DFT results

Au2AgK2FrAs2 in #12
functional: DFT (r2SCAN)
density: 6.711 g/cm³
mean distance to the nearest neighbour: 2.926 Å
lattice constant a: 10.55 Å
lattice constant b: 6.333 Å
lattice constant c: 7.818 Å
β of the conventional cell: 115.5 °

ordered Cd0.4Zn0.6Se0.6Te0.4 in #160, at a pressure of 1 GPa
functional: MACE-MPA-0 (machine-learned potential)
volume: 28 Å³/atom

VRb3Te4 in #217, at the lattice parameters of K3VTe4
functional: DFT-PBEsol
elastic constant C11: 37.20 GPa
elastic constant C12: 11.68 GPa
elastic constant C44: -3.21 GPa

Co8BC3 in #12, ferromagnetic order
functional: DFT (r2SCAN)
remark: doubtful
magnetic moment: 0.5 μB/atom

PdZrSc2 in #123
functional: MACE-MPA-0 (machine-learned potential)
volume: 21 Å³/atom

BaAg2IrF8 in P2/m, +3% biaxial strain in the (100) plane
functional: DFT (r2SCAN)
density of states within about 0.4 eV of the Fermi level: 0.342 states/eV per atom
spin polarisation near the Fermi level: -52.81 %
largest spin moment on one atom: 0.686 μB
energy relative to the unstrained cell: 5.609 meV/atom
mean in-plane stress, positive in tension: 2.257 GPa

ordered Ga0.75Al0.25P0.25As0.75 in #25
functional: SCAN
volume: 22 Å³/atom

Fe3LaO4 in #223
functional: PBEsol+SOC
density of states within about 0.4 eV of the Fermi level: 0.873 states/eV per atom
largest spin moment on one atom: 2.956 μB
largest orbital moment on one atom, in size: 0.094 μB

Ga8Mn3Hf in #156, at a pressure of 1.5 GPa
functional: WC
density of states within about 0.4 eV of the Fermi level: 0.484 states/eV per atom
spin polarisation near the Fermi level: -6.09 %
largest spin moment on one atom: 3.579 μB

ordered GeS0.25Se0.5Te0.25 in #10
functional: DFT (r2SCAN)
volume: 23 Å³/atom

Ni5Cu7 in Cmmm
functional: DFT-PBEsol
density of states within about 0.4 eV of the Fermi level: 0.947 states/eV per atom
spin polarisation near the Fermi level: -20.56 %
shear modulus (Hill average): 75.96 GPa
Young's modulus (Hill average): 201.6 GPa
largest spin moment on one atom: 0.278 μB
Poisson's ratio (Hill average): 0.327

AlYSc2N4 in #8
functional: r2SCAN+rVV10
remark: doubtful: it includes the strain energy of another functional's geometry
formation energy: -1.9 eV/atom

Ga4In2Te5Se in #8
functional: HSE06+D3
volume: 32 Å³/atom

Mn4Co2GaSi in P-4m2, +2.4% biaxial strain in the (001) plane, other dimensions held
functional: PBEsol+DMFT
theoretical band gap: 0.0 eV

TiZr2S3Se3 in #146, ε_[11-20] = -0.5%, uniaxial
functional: rev-vdW-DF2
volume: 23 Å³/atom

NbZr2Hf2N5 in #166
functional: r2SCAN+SOC
remark: doubtful
density of states within about 0.2 eV of the Fermi level: 0.366 states/eV per atom

MgTi2C in R3m
functional: r2SCAN+rVV10
volume: 15 Å³/atom

Rh2UGe2 in #69
functional: hybrid DFT (HSE06)
volume: 18 Å³/atom

magnesium pyrophosphate (Mg2P2O7) in #14
functional: PBEsol+U
electron effective mass: 0.45 m_e

BaAl2Fe2O7 in P63/m, at 4.5 GPa
functional: hybrid DFT (HSE06)
magnetic moment: 0.8 μB/atom

Al3Ni2Ru in #164
functional: HSEsol
theoretical band gap: 0.0 eV

C8H8O2Te2 in #2
functional: r2SCAN+D3(BJ)-ATM
volume: 12 Å³/atom

GaPbPt4Y2 in #149
functional: BEEF-vdW
density of states within about 0.4 eV of the Fermi level: 0.492 states/eV per atom

GeTi4S7Se3 in #156
functional: r2SCAN+rVV10
density of states within about 0.4 eV of the Fermi level: 0.211 states/eV per atom